unmodified WO₃(001) in the monoclinic phase, ordered monolayer of the sulfonic acid C18H38O3S (R-SO3H → RSO3* + H*, R = octadecyl, H* on a surface anion), surface density 3.69 molecules per nm², 2 in each cell / r²SCAN+rVV10 on rev-vdW-DF2 geometries (remark: not checked against measurements) / average reaction energy per adsorbate (uncoated surface and gas as reference, negative = favourable): -2.80 eV
amorphous In-Zn oxide (In:Zn = 1:3), In atom (neighbours O at 2.03, 2.11, 2.15, 2.20 and 2.31 Å; H at 2.35 Å; nearest metal Zn at 2.85 Å; 2.35 Å from the defect) at interstitial H (charge 0; as H on metal; nearest metals Zn at 1.8 Å, Zn at 2.0 Å, In at 2.3 Å, In at 3.0 Å and Zn at 3.1 Å) / DFT-r2SCAN (remark: a learned potential made the glass; the structure isn't a minimum in HSE06; this method's Ga and In couplings were 30 to 70% too small in two measured radicals; the isotropic part lacks core polarization; this form is never the stable one in HSE06) / A_iso(¹¹⁵In): -86.0 MHz / principal ¹¹⁵In hyperfine coupling constant of least magnitude: -80.0 MHz / principal value of A(¹¹⁵In) with the second-largest magnitude: -88.0 MHz / principal hyperfine parameter A_ii of ¹¹⁵In (largest in magnitude): -92.0 MHz
Ir(cod)Cp adsorbed on Ir(111), cod: 1,5-cyclooctadiene / rev-vdW-DF2 / zero-point energy change on adsorption (ΔZPE): -0.1 eV / Bader charge on the adsorbate (net): 0.36 e / work-function difference between the surface with and without the adsorbate, one adsorbate per 1.61 nm²: -1.57 eV / highest unscaled harmonic adsorbate frequency ω_max: 3150 cm-1
gas-phase reaction As(OH)2 → As(OH) + OH / a collision-limit estimate on ωB97M(2)//PBE0-D3(BJ) (remark: not checked against measurements) / common logarithm of an upper bound on the high-pressure-limit rate constant in s⁻¹ at 200 °C: -21.9 / common logarithm of an upper bound on the high-pressure-limit rate constant in s⁻¹ at 300 °C: -15.2 / common logarithm of an upper bound on the high-pressure-limit rate constant in s⁻¹ at 400 °C: -10.5
dipolar dissociation (DD) channel e⁻ + SnOCl₂ → O⁻ + [SnCl₂]⁺ + e⁻ (gas phase) / ωB97M-V//ωB97X-D3(BJ) (remark: not checked against measurements) / thermochemical reaction threshold ΔE(0 K): 10.65 eV
[AgCl(H₂O)₃] (solvent: water), four-coordinate tetrahedral, total spin 0 / ωB97M-V/SMD//B3LYP-D4 with 12 explicit outer waters / total charge on the outer waters from IAO population analysis: 0.03 e
HCl on non-crystalline Al₂O₃ with 7.2 F per nm², intact molecule, surface coverage 0.90 nm^-2 / r²SCAN+rVV10 (remark: one small patch, and a learned potential made the glass; the surface is metastable, as it has a lower form; a bond of the surface opens) / Bader charge on the adsorbate (net, positive for electron loss): -0.01 e / adsorption-induced vacuum level shift: 0.01 eV
CoCl₄(OH)²⁻ ion in water solution, trigonal bipyramidal, quintet / B3LYP-D4/C-PCM with no outer waters / O–H bond length for the most positively charged H: 0.973 Å / ZPE: 43.2 kJ/mol / Co coordination number: 5
amorphous-phase CaMgSi₂O₆, reaction Si-O + H2O → Si-OH + H-O of one molecule with one Si-O bond, single typical site, bond length 1.68 Å, target Si coordination: 4 O, leaving O coordination: 2 Si and 1 Ca, angles to the bond at O: 89°, 124° / transition-state theory on r²SCAN+rVV10 (remark: not checked against measurements; a learned potential made the glass; other bonds change too; the search is unsure in glasses with a metal; includes a lasting rearrangement of the glass; no tunnelling or back reaction) / base-10 logarithm of the per-bond reaction rate in s⁻¹ under equilibrium with the gas phase (p = 1 bar, T = 400 °C): -5.8 / base-10 logarithm of the per-bond reaction rate in s⁻¹ under equilibrium with the gas phase (p = 1 bar, T = 900 °C): -1.3
gas-phase dissociative electron attachment e⁻ + AlMe3(NCMe) → AlMe2(NCMe)⁻ + CH3, NCMe: acetonitrile / CCSD(T)//ωB97X-D3(BJ) (remark: not checked against measurements) / thermochemical reaction threshold ΔE(0 K): 2.65 eV
layered hexagonal (held flat) Al0.75Sc0.25N with Hf on 12.5% of the cation sites and compensating vacancies on 4.17% of the cation sites, stress-free, one quasi-random Al28Sc12Hf6N48 cell / DFT-r2SCAN (remark: not checked against measurements) / total energy relative to the wurtzite structure: 68.2 meV per formula unit
near-interface V_Si in the Si(001)/SiO₂ system, interface model 3, distance to interface 2: 3.3 Å, within Si, site coordination: 4 Si, Fermi level: Si VBM, reference phase: Si / DFT-HSE06 (remark: one site in one model; the defect moves or rebonds away from this site; not checked against measurements) / formation energy of the defect with charge q = +2: 2.68 eV